First-principles data

Nb5Ru6Pd (Immm), (001) surface, 19.1 Å film; hybrid DFT (HSE06); electronic density of states near the Fermi level (within about 0.2 eV): 0.476 states/eV per atom
tetragonal Co1 Fe1 Pd4 (P4/mmm); DFT-PBEsol; electronic density of states near the Fermi level (within about 0.2 eV): 0.859 states/eV per atom; near-E$_F$ spin polarization: -62.99 %; G$_H$: 84.75 GPa; E$_{Hill}$: 223.1 GPa; C$_{11}$: 344.0 GPa; C$_{12}$: 92.34 GPa
tetragonal Cr1 Mo4 V4 (I4/mmm), (110) face, 19.2 Å thin film; hybrid DFT (HSE06); electronic density of states near the Fermi level (within about 0.2 eV): 0.559 states/eV per atom
Cr1 Ga1 Ir1 Ru1, (110)-oriented film, about 10 Å thick, with molybdenum in place of the outermost chromium; DFT-PBEsol; electronic density of states near the Fermi level (within about 0.2 eV): 0.708 states/eV per atom; near-E$_F$ spin polarization: 35.75 %; largest local magnetic moment (spin contribution): 2.132 Bohr magnetons